DFT results

When RhAg$_{4}$ (space group I4/m) (ε = +2.4% along [001], all other strain components zero) is calculated with DFT-HSE06, the DOS within ~0.2 eV of E$_{F}$ is 0.308 states/eV per atom, the strain energy per atom is 4.158 meV per atom and the σ$_{uniaxial}$ (tensile > 0) is 3.128 GPa.
When LiAgIn$_{2}$Se$_{3}$Te (space group P1) is calculated with DFT-PBEsol, the polycrystalline transverse sound velocity is 1.594 km s⁻¹ and the θ$_{D}$^el is 175.7 K.